Formula & Space group & Case & Theory & Remark & E$_{f}$ [eV per atom] \\
\hline
Ni$_{2}$AsSe$_{2}$ & P6$_{3}$/mmc, No. 194 & free-standing 2D crystal, 1 layer & DFT (r2SCAN) & doubtful: it includes the strain energy of another functional's geometry & -0.3 \\
NbPdZn$_{2}$ intermetallic & P4/mmm, No. 123 & - & DFT (PBEsol) & - & -0.3 \\